ordered Cd$_{0.125}$Zn$_{0.875}$Se (space group F$\bar{4}$3m, cubic), H in an interstitial position by HSE06 hybrid DFT -> (+/-) CTL above the VBM 1.66 eV, (+/-) CTL below the CBM 0.56 eV
Cu$_2$Ga$_2$SeS$_3$ (space group C2, monoclinic), Si-on-Ga substitution by HSE06 hybrid DFT -> (+/0) CTL above the VBM 1.91 eV, (+/0) CTL below the CBM 0.02 eV
wolframite-type ScTaO4 (space group P2/c), Ta on Sc's site by DD-RSH-CAM -> (-/2-) CTL above the VBM 6.54 eV, (-/2-) CTL below the CBM 0.54 eV
PoO$_2$ (space group Fm$\bar{3}$m, cubic), Y-on-Po substitution by r2SCAN with HSE06 band edges (remark: further charges may be stable) -> (3+/-) CTL above the VBM 0.48 eV, (3+/-) CTL below the CBM 2.10 eV
hexagonal La$_2$O$_3$ (space group P$\bar{3}$m1, trigonal), interstitial O by DD-RSH-CAM -> (2+/+) CTL above the VBM 0.97 eV, (2+/+) CTL below the CBM 5.33 eV, (+/0) CTL above the VBM 1.35 eV, (+/0) CTL below the CBM 4.95 eV, (0/2-) CTL above the VBM 3.12 eV, (0/2-) CTL below the CBM 3.18 eV
wurtzite AlN (space group P6$_3$mc, hexagonal), Al monovacancy adjacent to a Be-on-Al substitution by r2SCAN meta-GGA (remark: Be_Al–v_Al can rearrange into a lower defect) -> (0/-) CTL above the VBM 0.86 eV, (-/2-) CTL above the VBM 1.83 eV, (2-/3-) CTL above the VBM 2.35 eV
Ca3Al3NbSi2O14 (space group P321), La on Ca's site by HSE06 hybrid DFT (remark: further charges may be stable) -> (+/0) CTL above the VBM 4.62 eV, (+/0) CTL below the CBM 0.97 eV
orthorhombic LiInSe$_2$, antisite Se on the In sublattice by r2SCAN+rVV10 with HSE06 band edges -> (+/0) CTL above the VBM 1.05 eV, (+/0) CTL below the CBM 1.60 eV, (0/-) CTL above the VBM 1.43 eV, (0/-) CTL below the CBM 1.22 eV, (-/3-) CTL above the VBM 2.56 eV, (-/3-) CTL below the CBM 0.10 eV